Simulation summary

silicon-I, pair made of the vacancy and the O interstitial, charge +1, spin 1/2, about C2v symmetry, nucleus: Si with 4 Si at 2.36 to 2.37 Å, 5.76 Å from the atom with the most spin, mean of 2 alike by DD-PBE0 on HSE06 geometries → spin density integrated over the atom's Voronoi cell 0.004 electrons